Calculated properties

freestanding (001)-oriented monoclinic Hf0.5Zr0.5O2 (P21/c) thin film with a thickness of 6 cation layers, alternating Hf/Zr planes, (1×2) surface cell, no adsorbates / r2SCAN+rVV10 (remark: not checked against measurements) / surface stress along the cell's 5.11 Å edge (positive if tensile) -0.45 N/m / surface stress perpendicular to the cell's 5.11 Å edge (positive if tensile) 2.27 N/m / magnitude of the shear surface stress along the cell's 5.11 Å edge 0.10 N/m